r²SCAN with HSE06 band edges predicts that ZB gallium arsenide has a p-type pinning level above the valence band edge of -0.92 eV and an EC − EF at the n-type dopability limit of -0.34 eV.
r²SCAN+rVV10 with HSE06 band edges predicts that Cd(CH4N2S)2(SCN)2·2H2O in P-1 (remark: only lower bounds) has a p-type pinning level above the valence band edge of 1.30 eV.
r²SCAN with HSE06 band edges predicts that MgPt3O6 in Cmmm has a p-type pinning level above the valence band edge of -1.02 eV and an EC − EF at the n-type dopability limit of 0.79 eV.
r²SCAN+rVV10 with HSE06 band edges predicts that the silver cadmium aluminum telluride AgCd2AlTe4 in I-42m has a p-type pinning level above the valence band edge of 0.38 eV and an EC − EF at the n-type dopability limit of 0.69 eV.
r²SCAN+rVV10 with HSE06 band edges gives the barium strontium arsenide BaSr2As2 in P-3m1 a p-type pinning level above the valence band edge of 0.59 eV.
r²SCAN with HSE06 band edges predicts that Mg2Si2As3P in C2 has a p-type pinning level above the valence band edge of 0.11 eV and an EC − EF at the n-type dopability limit of -0.01 eV.
r²SCAN with HSE06 band edges gives Sr2CuGaO3S in P4/nmm a p-type pinning level above the valence band edge of -0.36 eV and an EC − EF at the n-type dopability limit of 1.10 eV.
r²SCAN with HSE06 band edges predicts that Na2UO2(P2O7) in Pna21 (remark: only lower bounds) has a p-type pinning level above the valence band edge of 1.41 eV.
r²SCAN with HSE06 band edges predicts that Sr3(BO3)P in P63/mmc (remark: only lower bounds) has a p-type pinning level above the valence band edge of 0.05 eV.
r²SCAN with HSE06 band edges predicts that double perovskite Ba2DySbO6 has a p-type pinning level above the valence band edge of 0.72 eV and an EC − EF at the n-type dopability limit of 1.52 eV.
r²SCAN+rVV10 with HSE06 band edges predicts that ScSiTe3 in P-31m has a p-type pinning level above the valence band edge of 0.05 eV and an EC − EF at the n-type dopability limit of -0.47 eV.
r²SCAN+rVV10 with HSE06 band edges predicts that Bi2WO4(TeO3)2 in C2/c has a p-type pinning level above the valence band edge of 1.17 eV and an EC − EF at the n-type dopability limit of 1.21 eV.